Calculated properties

r²SCAN+D3(BJ) predicts that hafnium molybdenum tantalum oxide (HfMoTa2O8) (P2/m) ((1+1) SL) has a mean distance from Hf to its 6 nearest neighbours of 2.069 Å and a mean distance from Mo to its 6 nearest neighbours of 2.130 Å.